a free-standing (01-12) film of 8 cation layers cut from α (corundum, R-3c) Al2O3 (indexed on a 4.8 × 4.8 × 13.0 Å cell, with 1 × (O replaced by NH) on each face per 24 Å² cell) was studied in r2SCAN+rVV10 (remark: not checked against measurements), where its mean cation Bader charge in cation layer 1 (counted from the surface, mean of both faces) equals 2.48 e, its mean cation Bader charge in cation layer 2 (counted from the surface, mean of both faces) equals 2.51 e, its mean cation Bader charge in cation layer 3 (counted from the surface, mean of both faces) equals 2.52 e and its mean cation Bader charge in cation layer 4 (counted from the surface, mean of both faces) equals 2.52 e.
the reaction Ru(CH2CHCH2)(CH2CCH2)(cod)* → Ru(CH2CHCH2)(cod)* + CH2CCH2* on Ru(0001) (cod: 1,5-cyclooctadiene) was studied in r2SCAN+rVV10//rev-vdW-DF2 (remark: this method puts whole depositions too far uphill; a bond is so stretched that an adsorbate may be little more than its pieces), where its reaction energy (each species adsorbed separately) equals -0.39 eV.
a 5-layer stack of MoS2 in AbA CaC BcB CaC AbA stacking (stacking listed bottom to top, anions in uppercase) was studied in r2SCAN+rVV10 (remark: not checked against measurements), where its interlayer binding energy (per interface) equals 22.13 meV/Å².
diffusion of the O vacancy along the (101) twin boundary in monoclinic HfO2 (charge state +2) was studied in DFT-PBEsol (remark: not checked against measurements; no finite-size charge correction), where its migration barrier (along [010]) equals 1.21 eV, its migration barrier (along [-101]) equals 0.77 eV and its migration barrier in the easiest direction minus the bulk's equals -0.01 eV.
interstitial H near the interface of nitrided SiO2 on 4H-SiC(11-20) (5.3 Å into the 4H-SiC from interface 2, bonded to 1 C + 1 Si at charge +1, bonded to 4 Si at charge -1, Fermi level at the VBM of 4H-SiC, against H2 molecules) was studied in DFT-r2SCAN (remark: one site in one model; not checked against measurements), where its formation energy (charge +1) equals 1.01 eV and its formation energy (charge 0) equals 2.98 eV.
Within LAK on r2SCAN geometries, an In atom (bonded to 6 O; 3.55 Å from the defect) at an O vacancy holding one H (charge -1; as H on metal; the missing O was bonded to 2 In, 1 Ga and 1 Zn; nearest metals Ga at 1.8 Å, Zn at 1.9 Å, In at 2.3 Å, In at 3.5 Å and In at 3.6 Å) in InGaZnO$_{4}$ quenched into the amorphous state at 270 K ps⁻¹ (remark: such values missed their lab check, which had only other elements; a learned potential made the glass; metals trap two of the electrons, and in HSE06 such forms are almost never as stable as charge +1; includes a lasting rearrangement of the glass) is found to have a quadrupole coupling C_Q of ¹¹⁵In of 113 MHz.
Within r2SCAN+rVV10//PBE0-D3(BJ), the gas-phase reaction CuCl → Cu + Cl is found to have a reaction enthalpy at 298 K of 375.5 kJ/mol.
Within HSE06-D3(BJ)//r2SCAN+rVV10, the reaction O-H* + Ru(EtCp)2 → O-Ru(EtCp)* + EtCpH (Ru(EtCp)2 = bis(ethylcyclopentadienyl)ruthenium) at a full inhibitor layer of benzoic acid (bound by PhCOOH + OH* → C7H5O2* + H2O; 0.7 per nm²) on methylated amorphous SiO$_{2}$ with 2.8 Si-CH$_{3}$/nm² and 1.4 OH/nm² (model of SiOCH) (1.45 nm² periodic slab model) (remark: not checked against measurements; an unconfirmed saddle; one patch of a glass that a learned potential made; the slab may have a lower form) is found to have a transition-state energy (relative to the separated reactants) of 1.74 eV, an activation barrier (from the adsorbed state) of 2.66 eV and a shift of the transition-state energy by the inhibitor (inhibited less uninhibited surface, each at its best site) of 0.50 eV.
Within scalar-relativistic MP2, the isolated neutral O–Cl diatomic system (ΔE = E$_{pair}$ − ΣE_atom, lowest electronic state identified) (remark: not checked against measurements) is found to have an interaction energy (0.35 Å apart) of 907.4 eV, an interaction energy (0.4 Å apart) of 651.2 eV, an interaction energy (0.45 Å apart) of 485.0 eV, an interaction energy (0.5 Å apart) of 372.4 eV, an interaction energy (0.6 Å apart) of 224.8 eV and an interaction energy (0.7 Å apart) of 126.3 eV.
Within rev-vdW-DF2, N$_{2}$* → 2 N* on Mo(111) (remark: this method missed its lab check) is found to have an activation barrier from the adsorbed reactant of 0.16 eV and an energy of the transition state relative to the gas-phase reactant of -1.25 eV.
Within a mean-field microkinetic model on RPBE//rev-vdW-DF2 (worse than guessing on published processes), thermal ALD of rhodium on (211)-oriented rhodium by sequential exposure to Rh(C$_{2}$H$_{4}$)$_{2}$(acetylacetonate) and HCOOH (doses: 10 Pa for 2 s then 100 Pa for 10 s, with 5 s purges, acac: acetylacetonate) (remark: this model missed its lab check; every site acts as a step edge in the model; the model has no sink for the precursor's carbon, so any that stays limits growth; no growth of Rh, with solid C favoured; that may be false, as this functional puts deposition too far uphill) is found to have a net Rh growth per cycle (100 °C) of 0.0068 atoms/nm².
a free-standing Hf$_{0.5}$Zr$_{0.5}$O$_{2}$ slab (parent phase: polar orthorhombic Pca21, orientation: (110), cation layers: 8) (polarization along c, alternating Hf and Zr planes, 3 O replaced by NH per 37 Å² cell on each surface) was studied in r2SCAN on r2SCAN+rVV10 geometries (remark: not checked against measurements), where its surface energy (mean of both faces, relative to the crystal and free NH3 and H2O at 0 K) equals 3.14 J/m2, its energy relative to the bulk monoclinic (P21/c) phase and free NH3 and H2O at 0 K equals 957.0 meV per cation, its energy of the crystal that it was cut from relative to the bulk monoclinic (P21/c) phase equals 55.3 meV per cation and its energy change from the bare film (per O replaced by NH, taking up NH3 and giving off H2O, negative if favorable) equals 1.085 eV.
Within HSE06 + transition-state theory with a kT/h prefactor, a twofold-coordinated N with a dangling bond (bonded to two Si) near Si$_{3}$N$_{4}$/Al$_{0.25}$Ga$_{0.75}$N interfaces on polar Al$_{0.25}$Ga$_{0.75}$N faces (4.8 Å into the amorphous Si3N4 from interface 2, the N face, (000-1), of Al0.25Ga0.75N against Si3N4, total charge 0, reaction: N• + H2 → N-H + H) (remark: one path at one site in one model; not checked against measurements) is found to have a log10 of the zero-point-corrected reverse rate per second (at 125 °C) of 7.0 and a log10 of the zero-point-corrected reverse rate per second (at 400 °C) of 9.6.
Within r2SCAN+rVV10, the band of the rock of CH3 bonded to Si (mixed with the antisymmetric Si-C stretch of CH3 bonded to Si; the 2nd highest in wavenumber of 3 such; 2 modes per cell) at the reacting site after the step SiMe3(NMe2) → SiMe3* + NMe2* on unpassivated Si(100) reconstructed into asymmetric dimers with p(2×2) periodicity (slab model with a cell area of 1.2 nm²) (remark: the product may have lower forms) is found to have a harmonic wavenumber of the band's lowest mode of 738 cm-1 and a harmonic wavenumber of the band's highest mode of 745 cm-1.
The reaction B-N + NH3 → B-NH2 + H-N of one molecule with one B-N bond in SiBCN glass (H atomic fraction 8%, model stoichiometry Si$_{28}$B$_{24}$N$_{54}$C$_{8}$H$_{10}$) (one scissile bond of 1.48 Å, chosen for a low-energy TS, B under attack linked to 2 N and 1 C, leaving-group N linked to 2 B and 1 Si at 102° and 112° to the scissile bond) was studied in r2SCAN+rVV10 (remark: the glass is a bond-switching model; this glass's gap and easiest reactions may be those of defects), where its zero-point correction to the energy of the molecule beside the bond before it reacts (relative to the free gas and the empty glass) equals 0.15 eV.
Within harmonic transition-state theory on RPBE//rev-vdW-DF2, the reaction CH2C(O)CHCCH* → CH2C(O)CHCC* + H* on Sc/Si-terminated ScSi(010) (axes c < a < b) is found to have a log10 of the forward rate constant in s⁻¹ (200 °C) of 3.5, a log10 of the forward rate constant in s⁻¹ (300 °C) of 5.3, a log10 of the forward rate constant in s⁻¹ (400 °C) of 6.5 and a log10 of the backward rate constant in s⁻¹ (300 °C, per site at unit coverages) of 5.5.
A C atom (in C6H5CoO; bonded to H, 2 C and Co; one of 5 alike) of reacted CoCp(CO)2 (split into C6H5CoO (on W) and CO (on W)) on clean W(110) (adsorption density 0.88 nm⁻²) was studied in PBEsol ΔSCF on r2SCAN+rVV10 geometries (remark: its lab check passed, but had no case like this; other products may be lower), where its core-level C 1s binding energy (from the Fermi level, calibrated to one measured line) equals 284.62 eV.
Within DD-PBE0, N on O's site in amorphous In-Zn oxide (In:Zn = 5:1) (at an O site originally bonded to Zn at 1.93 Å, In at 2.10 Å, In at 2.14 Å) (remark: a learned potential made the glass; not checked against measurements, and a related check on crystals missed; a single hole may be bound too weakly; one site in one model) is found to have a transition level below conduction band (+1/0) of 0.01 eV, a transition level below conduction band (0/-1) of 0.22 eV, a transition level above valence band (+1/0) of 2.53 eV and a transition level above valence band (0/-1) of 2.32 eV.
the elementary step H$_{2}$O* + * → OH* + H* on Ir(111) was studied in rev-vdW-DF2, where its O-H distance in the transition state (breaking bond) equals 1.48 Å, its magnitude of the transition state's imaginary frequency (rigid slab) equals 926 cm-1, its net Bader charge on the adsorbate in the transition state equals -0.19 e and its zero-point correction to the forward barrier equals -0.18 eV.
Within ωB97M-V//ωB97X-D3(BJ), the dipolar dissociation (DD) channel e⁻ + IrF$_{3}$Cl → F⁻ + [IrF$_{2}$Cl]⁺ + e⁻ (gas phase) (remark: not checked against measurements; a ground state's spin is unsure) is found to have a thermochemical threshold energy at 0 K of 10.54 eV.
The reaction Si-CH3 + H2 → Si-H + CH4 of one molecule with one Si-CH3 bond in porous organosilicate glass (SiCOH) with two methyl groups to three Si (modelled as Si27C18O45H54) (at one 1.84 Å bond picked as typical, with the attacked Si bonded to 3 O and 1 C, and the leaving C to 3 H and 1 Si at angles of 111°, 111° and 112° to the bond) was studied in PBE0-D3(BJ) on r2SCAN+rVV10 geometries (remark: barely checked against measurements; the glass is a bond-switching model; other bonds change too; probably about 0.2 eV too low, to judge by coupled cluster on molecules), where its transition-state energy (relative to the free gas and the empty glass) equals 2.96 eV and its activation barrier (from the molecule's lowest state beside the bond) equals 3.02 eV.
Within DFT-PBEsol, wurtzite AlN with Zn on 8.33% of the cation sites and Ti on 8.33% of the cation sites ((0001) film at -1% biaxial strain, one quasi-random Al40Zn4Ti4N48 cell) (remark: the same calculation in r2SCAN+rVV10 missed its lab check) is found to have an electromechanical coupling kt² of 6.7 %.
Within ωB97M-V//ωB97X-D3(BJ), the gas-phase dissociation Hf(EtCp)(NMe2)2⁺ (rearranged) → Hf(NMe2)2⁺ + EtCp (remark: not checked against measurements) is found to have a dissociation energy at 0 K of 5.18 eV.
Within r2SCAN+rVV10//rev-vdW-DF2, AlH(N(CH$_{3}$)$_{3}$)/Ni(111) (remark: the same calculation in rev-vdW-DF2 missed its lab check; some starts fell apart, so it may be short-lived) is found to have a formation energy (against Al(s), CH4(g), NH3(g) and H2(g)) of 0.59 eV.